Computed values

Compound & Space group & System & Method & Remark & Result \\
\hline
RbYCdAs$_2$ & Cmc2$_1$ & - & DFT (PBEsol) & - & mean atomic volume 26.6 Å^3/atom \\
Mo$_3$WS$_8$ & - & nanosheet & revPBE & doubtful: it includes the strain energy of another functional's geometry & mixing energy relative to isostructural WS$_2$ and MoS$_2$ sheets -1.658 meV atom⁻¹ \\